Computed values

Calculations on AlB3N4 (P-43m) with PBEsol yield a formation energy of -1.11 eV per atom.
With GFN1-xTB (tight binding), we obtain for B2NP (I-42d) (+0.5% biaxial strain in the (110) plane) a conduction-band effective mass of 0.69 mₑ.
Calculations on ordered Zr0.75Ti0.25N (Pm-3m) with PBEsol yield a D(E) averaged from about 0.4 eV below to about 0.4 eV above E_F of 0.381 states/eV per atom, a VRH shear modulus G of 165.7 GPa, a VRH Young's modulus of 413.2 GPa, a highest zone-center phonon frequency of the computed cell of 537.9 cm⁻¹, a ΔE_mix vs. Fm-3m TiN and Fm-3m ZrN of 53.83 meV atom⁻¹ and a ν_VRH of 0.247.
Calculations on ScYAlN3 (P3m1) with PBE yield a conduction-band effective mass of 0.28 mₑ.